DFT results

According to PBEsol, Ca5S4Se(010) (space group C2/m) (8.0-Å-thick slab) has a surface energy of 0.9 J/m2. At the r2SCAN level, a Ta-on-Ru substitution (Ta_Ru) in B2 AlRu (site fraction 1/16) shows a lattice constant a of 2.999 Å, a mean distance from the doped site to its 8 nearest neighbours of 2.747 Å and a change in volume per atom of 1.638 %.